First-principles data

ωB97M-V//ωB97X-D3(BJ) run on dissociative electron capture by gaseous Ge2H6 to give GeH2(GeH3) + H⁻ (remark: not checked against measurements) finished: thermochemical threshold at 0 K = 2.70 eV
HSE run on a-In2O3 containing one excess H2O as molecular water or two hydroxyls, at a site beside a void where it rests at charge 0 as two hydroxyls, with O bonded to In at 2.18 Å, In at 2.22 Å, In at 2.27 Å, and O bonded to In at 2.19 Å, In at 2.20 Å, In at 2.35 Å (remark: a learned potential made the glass; not checked against measurements, and a related check on crystals missed; one site in one model) finished: energy of the hydroxyl pair with respect to the undissociated molecule = -0.11 eV
GGA-PBEsol run on Mo_3/m-HfO2(-111) (clean surface), most stable configuration found, no reaction with the surface (remark: the same calculation in r2SCAN+rVV10 missed its lab check; a much lower form may have been missed; rests on an intact structure that is metastable against reacting with the surface; the flat form isn't level) finished: E_b/n relative to isolated adatoms (positive = attractive) = 2.76 eV, detachment energy of one atom to an isolated adatom = 3.65 eV
HSE06 ΔSCF on r2SCAN geometries run on corundum (Al2O3), H_i-C_O pair, charge -1, atom: C with 1 H at 1.08 Å and 4 Al at 1.88 to 1.97 Å, part of the defect (remark: such values missed their lab check) finished: C 1s core-level binding energy shift relative to substitutional C on the Al site in charge state +1 = -12.27 eV
r2SCAN+rVV10 run on Ru(0001) (clean surface), tricarbonyl(trimethylenemethane)ruthenium adsorbed on a full inhibitor layer of ethanethiol (bound by EtSH → C2H5S* + ½ H2; 6.3 per nm²), less one molecule per cell,, 1.57 nm² supercell (remark: not checked against measurements) finished: adsorption energy for molecular (undissociated) adsorption, negative if favorable = -0.52 eV
HSE06-D3(BJ)//r2SCAN+rVV10 with a ωB97M-V cluster correction run on Si(001)-(2×1) with all other surface sites capped by H, reaction Si2H6(g) → SiH3* + SiH3* (dissociative adsorption) at the two atoms of one dimer (bare Si and bare Si), 2.36 nm² surface cell (remark: not checked against measurements) finished: adsorption energy before reaction (negative if bound) = -0.57 eV, energy of reaction, from isolated reactants to product = -2.79 eV
transition-state theory on ωB97M(2)//PBE0-D3(BJ) run on gas-phase reaction IrHF5 → IrF4 + HF (remark: not checked against measurements; a lower saddle may have been missed) finished: log10 of the high-pressure-limit rate constant in s⁻¹ at 200 °C = 5.2, log10 of the high-pressure-limit rate constant in s⁻¹ at 300 °C = 6.7, log10 of the high-pressure-limit rate constant in s⁻¹ at 400 °C = 7.8
HSE06 on r2SCAN geometries run on low-density amorphous InGaZnO4 (4.75 g/cm³), In atom (neighbours O at 2.05, 2.06, 2.07, 2.12 and 2.56 Å; nearest metal Ga at 3.07 Å; 2.69 Å from the defect) at interstitial H (charge 0; as H on metal; nearest metals Zn at 1.8 Å, Zn at 1.8 Å, In at 2.7 Å, Ga at 2.9 Å and In at 3.1 Å) (remark: a learned potential made the glass; the structure isn't a minimum in HSE06; this method's Ga and In couplings were 30 to 70% too small in two measured radicals; the isotropic part lacks core polarization; this form is never the stable one in HSE06) finished: isotropic hyperfine parameter a for In-115 = -48.9 MHz, weakest principal hyperfine coupling to the indium-115 nucleus = -47.4 MHz, principal value of A(¹¹⁵In) with the second-largest magnitude = -48.0 MHz, largest-magnitude principal value of the ¹¹⁵In hyperfine tensor = -51.3 MHz